DFT results

When single Zn atom on free-standing ML 1H-NbS2 with one empty S column is calculated with rev-vdW-DF2 (remark: the same calculation in r2SCAN+rVV10 missed its lab check), the E_sheet + E_free atom − E_sheet+atom at the most stable site is 1.53 eV, the energy at the penetration transition state, referenced to the free atom is 0.23 eV, the adsorption energy at the most stable site relative to bulk Zn, negative if more stable than the bulk is -0.43 eV, the transition-state energy for passing through the sheet, relative to bulk Zn is 1.33 eV, the ΔE at the most stable site, relative to an adatom on the defect-free sheet is -0.37 eV and the transition-state energy for passing through the sheet, relative to an adatom on the pristine sheet is 1.39 eV.
We ran HSE06-D3(BJ)//r2SCAN+rVV10 with a ωB97M-V cluster correction on the etch step (*CH2)SiF2(CH3) + H2O(g) → *CH3 + SiF2(CH3)(OH)(g) (H2O breaking the last Si-C back bond) on α-cristobalite SiO2(101) surface with 4.9 single silanols/nm² (computational cell spanning 1.63 nm² in the surface plane) (remark: r2SCAN+rVV10 missed its lab check on barriers) and found that its activation barrier relative to the adsorbed reactants is 2.43 eV, its energy of the transition state with respect to the infinitely separated reactants is 1.73 eV and its transition-state energy relative to the adsorbed products is 2.81 eV.
We ran DFT-r2SCAN on an O atom (bonded to 1 Ga and 2 Zn; 2.86 Å from the defect) at an O vacancy holding one H (charge -1; as H on metal; the missing O was bonded to 1 In, 1 Ga and 1 Zn; nearest metals Ga at 1.4 Å, In at 1.7 Å, Zn at 2.2 Å, Zn at 3.3 Å and In at 3.5 Å) in am-InGaZnO4 (remark: not checked against measurements; a learned potential made the glass; metals trap two of the electrons, and in HSE06 such forms are almost never as stable as charge +1; without the cell's charged background, about 0.2 eV higher per unit of positive charge; with the core hole its sign may differ) and found that its O 1s binding energy shift in the initial-state approximation, relative to the O mean in the pristine film is -0.20 eV and its initial-state O 1s core-level binding energy shift relative to the same atom in the defect-free structure is 0.01 eV.
We ran HSE06 on r2SCAN geometries on an In atom (bonded to 6 O at 2.03 to 2.46 Å) in amorphous In-Zn oxide (In:Zn = 5:1) (defect-free, quenched sample 2) (remark: such values missed their lab check, which had only other elements; a learned potential made the glass) and found that its ¹¹⁵In nuclear quadrupole coupling constant (C_Q) is -360 MHz.
When an O atom (bonded to 1 Si at 1.66 Å and 3 Ga at 2.21 to 2.27 Å; 1.0 Å into the β-Ga2O3 from the interface) in a stack of a-SiO2/(-201) β-Ga2O3 heterostructure is calculated with PBEsol ΔSCF on HSE06 geometries (remark: atoms' shifts narrowly missed their lab check; one small model of the interface), the O 1s binding energy shift with respect to the average peak position within the β-Ga2O3 is 0.42 eV, the initial-state part of the O 1s shift (relative to the mean line inside the β-Ga2O3) is 0.21 eV and the final-state (screening) part of the O 1s shift (relative to the mean line inside the β-Ga2O3) is 0.21 eV.
We ran scalar-relativistic CCSD(T) on the isolated neutral Au–Tl diatomic system (lowest potential curve found, separated-atom asymptote set to zero) (remark: not checked against measurements; lacks spin-orbit coupling, which matters here) and found that its potential energy of interaction with the atoms 1.2 Å apart is 165.5 eV, its potential energy of interaction with the atoms 1.3 Å apart is 108.6 eV, its potential energy of interaction with the atoms 1.4 Å apart is 71.46 eV, its potential energy of interaction with the atoms 1.5 Å apart is 46.20 eV, its potential energy of interaction with the atoms 1.6 Å apart is 29.06 eV and its potential energy of interaction with the atoms 1.8 Å apart is 10.18 eV.
When an isolated pair of neutral F and Te atoms (lowest electronic state found, head-on collision, by centre-of-mass energy) is calculated with scalar-relativistic MP2 (remark: not checked against measurements), the internuclear separation at closest approach for E = 1 eV is 1.489 angstrom, the internuclear separation at closest approach for E = 3 eV is 1.437 angstrom, the internuclear separation at closest approach for E = 10 eV is 1.322 angstrom, the internuclear separation at closest approach for E = 30 eV is 1.162 angstrom, the internuclear separation at closest approach for E = 100 eV is 0.944 angstrom and the internuclear separation at closest approach for E = 300 eV is 0.710 angstrom.
We ran CCSD(T)//ωB97X-D3(BJ) on gaseous Ga(CF3) (name: (trifluoromethyl)gallium) (remark: not checked against measurements) and found that its adiabatic IE is 8.63 eV, its vertical first electron affinity is 0.54 eV, its adiabatic electron affinity (EA_a) is 0.62 eV and its E(neutral) − E(anion) at the anion's equilibrium geometry is 0.68 eV.
We ran a mean-field microkinetic model on r2SCAN+rVV10//rev-vdW-DF2 (worse than guessing on published processes) on thermal ALD of RuAl on Al-terminated RuAl(100) from RuF5, then AlH3(N(CH3)3) (doses: 10 Pa for 2 s then 100 Pa for 10 s, with 5 s purges) (remark: this model missed its lab check; some by-products' volatility is assumed; saturation is unsure, as dense layers rebuild the surface; no growth of RuAl, with solid AlF3 favoured; that may be false, as this functional puts deposition too far uphill; the outcome rests on a by-product's vapour pressure, which is very unsure; a gap in growth may be false, as a full layer can jam in the model) and found that its net number of Al atoms deposited per unit area per cycle at 200 °C is 0.00 atoms/nm² and its net number of Ru atoms deposited per unit area per cycle at 200 °C is 0.00 atoms/nm².
We ran ωB97M-V//ωB97X-D3(BJ) on gaseous CrI2⁺ (sextet, rearranged, cation of: chromium diiodide) (remark: the quartet is spin-contaminated, so the true gap may differ much) and found that its ΔE_el(sextet → quartet) is 0.19 eV.
When the isolated neutral Co–Tl diatomic system (lowest potential curve found, separated-atom asymptote set to zero) is calculated with scalar-relativistic PBE0 (remark: not checked against measurements; lacks spin-orbit coupling, which matters here), the potential energy of interaction with the atoms 1.6 Å apart is 13.47 eV, the potential energy of interaction with the atoms 1.8 Å apart is 4.881 eV, the potential energy of interaction with the atoms 2 Å apart is 1.019 eV, the potential energy of interaction with the atoms 2.2 Å apart is -0.676 eV and the potential energy of interaction with the atoms 2.4 Å apart is -1.345 eV.
When HCOOH on the hydroxylated (-111) facet of monoclinic-phase HfO2 bearing both terminal (2.3 nm⁻²) and bridging (2.3 nm⁻²) OH (coverage 0.76 per nm², reacted: split into CHO2 (on Hf) and H (on O), 1 O-H bond opened) is calculated with RPBE-D3//r2SCAN+rVV10 (remark: not checked against measurements; other products may be lower), the adsorption energy with surface reaction, referenced to the gas-phase molecule (exothermic negative) is -1.91 eV.
We ran ωB97M-V//ωB97X-D3(BJ) on the gas-phase dissociative ionization e⁻ + Nb(vinyl)Cl4 → NbCl4⁺ + C2H3 + 2 e⁻ (remark: not checked against measurements) and found that its thermodynamic threshold (T = 0 K) is 9.82 eV.
When the reaction O-H* + InMe3 → O-InMe2* + CH4 (first ligand exchange) on hydroxylated anatase TiO2(001), OH_t density = 4.7 nm⁻² (t = terminal) (cell cross-section 1.28 nm² parallel to the surface) is calculated with RPBE//r2SCAN+rVV10 (remark: r2SCAN+rVV10 missed its lab check on barriers; other bonds change too), the barrier for the back reaction of the adsorbed products is 1.52 eV.
We ran harmonic transition-state theory on rev-vdW-DF2 on PF3_ads → PF2_ads + F_ads on silicon-terminated Mo3Si(110) (remark: this method missed its lab check on barriers) and found that its log10 of the rate constant of the forward reaction in s⁻¹ at 200 °C is 3.9, its log10 of the rate constant of the forward reaction in s⁻¹ at 300 °C is 5.4, its log10 of the rate constant of the forward reaction in s⁻¹ at 400 °C is 6.5, its log10 of the backward rate constant in site⁻¹ s⁻¹ at 300 °C and unit coverages is 3.9 and its log10 of the reaction probability per incident gas molecule at 300 °C is -0.1.
We ran DFT-r2SCAN on an In atom (bonded to 6 O; 3.69 Å from the defect) at an O vacancy (charge 0; the missing O was bonded to 3 In; nearest metals In at 1.4 Å, In at 2.1 Å, In at 2.4 Å, In at 3.3 Å and In at 3.3 Å) in amorphous In-Zn oxide (In:Zn = 2:1) (remark: such values missed their lab check, which had only other elements; a learned potential made the glass) and found that its ¹¹⁵In nuclear quadrupole coupling constant (C_Q) is -159 MHz and its η_Q is 0.46.
We ran ωB97M-V/C-PCM//B3LYP-D4 on neutral aqueous hydrolysis of Si(OH)3–OSi(OH)3 (a cluster mimicking SiO2) at the Si–O bond (associative reaction in pure water with 2 more waters included explicitly) (remark: this method missed its lab check) and found that its maximum Gibbs energy rise from the reactants or any minimum to a later transition state at 25 °C is 94.2 kJ mol⁻¹ and its per-bond log10 TST rate (rate in s⁻¹) in water alone at T = 25 °C is -3.7.
When Sr/Sn co-substituted wurtzite AlN with cation-site fractions of 8.33% Sr and 8.33% Sn (single-domain, fully relaxed Al40Sr4Sn4N48 supercell, one special quasi-random structure) is calculated with DFT (LDA) (remark: the same calculation in r2SCAN+rVV10 missed its lab check), the piezoelectric strain constant d33 is 7.0 pm/V, the piezoelectric strain constant d31 is -3.1 pm/V, the piezoelectric strain constant d15 is -5.0 pm/V and the effective piezoelectric coefficient d33,f of a clamped film along c is 4.76 pm/V.
When the product complex of the gas-phase protolysis IrF6 + HI → IrF5I + HF (quartet) is calculated with ωB97X-D3(BJ), the separation of the hydrogen and fluorine atoms between which the reaction forms a bond is 0.97 angstrom and the MBO of the H–F bond that forms in the reaction is 0.83.
We ran rev-vdW-DF2 on Y_Mo with an adjacent S vacancy in freestanding single-layer 2H-MoS2 (remark: not checked against measurements) and found that its binding energy of the complex (neutral defects, > 0 is attractive) is 0.69 eV.
When the reaction N2H4 → NHNH2* + H* (dissociative adsorption) on bare Ir(111) (1.02 nm² cell) is calculated with r2SCAN+rVV10, the Bader charge of reacting N (TS) is -0.66 e and the Bader charge of reacting H (TS) is 0.19 e.
When gaseous Ir(EtCp)(C2H4) (name: (ethylcyclopentadienyl)(ethylene)iridium) is calculated with ωB97M-V without VV10//ωB97X-D3(BJ), the dipole moment μ is 1.82 D.
When a surface Ru atom (bonded to 9 Ru, and to Ti of the adsorbate; level with the adsorbate-free surface's top heavy atom; one of 2 alike) beside the adsorbed product of the step Ti(NMe2)3* → Ti(NMe2)2* + NMe2* (earlier: Ti(NMe2)4 dissociates at its bond to NMe2) on clean Ru(0001) (adsorbed at an areal density of 0.99/nm²) is calculated with PBEsol ΔSCF on r2SCAN+rVV10 geometries (remark: its lab check passed, but had no case like this; the product may have lower forms), the Fermi-referenced Ru 3d5/2 XPS binding energy calibrated to a single measured peak is 279.59 eV and the Ru 3d5/2 binding energy shift relative to the substrate peak is -0.41 eV.
We ran LAK on rock-salt YSe (space group Fm-3m) (r2SCAN structure) (remark: the lattice has imaginary phonons at 295 K in one or more functionals) and found that its specific Sharvin conductance, (001) plane is 0.652 ×10¹⁵ S/m², its specific Sharvin conductance, (110) plane is 0.714 ×10¹⁵ S/m² and its specific Sharvin conductance, (111) plane is 0.736 ×10¹⁵ S/m².
We ran HSE06 on r2SCAN geometries on an O atom (bonded to 3 In and 1 Ga; 3.32 Å from the defect) at an O vacancy (charge +2; the missing O was bonded to 3 In; nearest metals In at 2.6 Å, In at 2.6 Å, In at 2.7 Å, In at 3.1 Å and In at 3.5 Å) in amorphous In-Ga-Zn-O (In:Ga:Zn = 3:1:1) (remark: such values missed their lab check; a learned potential made the glass) and found that its ¹⁷O quadrupole coupling C_Q (eQV_zz/h) is -1.86 MHz.
We ran a collision-limit estimate on r2SCAN-D4//PBE0-D3(BJ) on the gas-phase reaction Rh(EtCp)(C2H4)2 → Rh(C2H4)2 + EtCp (remark: not checked against measurements) and found that its log10 of an upper bound on the high-pressure rate constant in s⁻¹ at 200 °C is -15.7, its log10 of an upper bound on the high-pressure rate constant in s⁻¹ at 300 °C is -9.3 and its log10 of an upper bound on the high-pressure rate constant in s⁻¹ at 400 °C is -4.9.
We ran B2GP-PLYP-D3(BJ)//ωB97X-D3(BJ) on SiH(NSi2H6) → SiH + NSi2H6 (gas phase) (remark: not checked against measurements) and found that its bond dissociation energy (BDE) at 0 K is 4.70 eV.
We ran r2SCAN+rVV10 on (dimethylamino)dimethyl(octyl)silane adsorbed on amorphous Si3N4 film surface with NH2 and NH site densities of 4.3 and 4.3 nm⁻², respectively (cell footprint 2.33 nm²) (remark: one patch of a glass that a learned potential made; the slab has a lower form) and found that its dipole moment change per cell upon adsorption (positive end outward = positive) is -0.01 e Å, its ZPE correction to the adsorption energy is 0.05 eV and its harmonic-limit adsorption entropy at 250 °C, 1 bar is -233 J/(mol K).
When the (111) intrinsic stacking fault in AlAs (space group F-43m) (free-hole density of 10×10²⁰ /cm³) is calculated with DFT-r2SCAN (remark: not checked against measurements), the planar fault energy is 22.8 mJ/m².
When the gas-phase electron-impact dissociative ionization B(NCO)3 + e⁻ → NCO⁺ + B(NCO)2 + 2e⁻ is calculated with B2GP-PLYP-D3(BJ)//ωB97X-D3(BJ) (remark: not checked against measurements), the thermodynamic threshold (T = 0 K) is 17.43 eV.
We ran ωB97M-V/SMD//B3LYP-D4 with no outer waters on aqueous [CrO2Cl(OH)] (tetrahedral, singlet) and found that its IAO charge on Cr is 1.38 e, its intrinsic atomic orbital (IAO) partial charge of the Cl ligand is -0.35 e, its IAO charge q(O_oxo), mean per ligand is -0.40 e, its IAO partial charge of the OH ligand is -0.22 e and its net atomic charge of the most positive H from IAO population analysis is 0.446 e.
When aluminum at an interstitial site in zinc-blende BP (space group F-43m) is calculated with DFT-HSE06 (remark: this charge state isn't settled), the shortest Al–B bond length, q = +1 is 2.03 angstrom and the shortest Al–B bond length, q = 0 is 1.98 angstrom.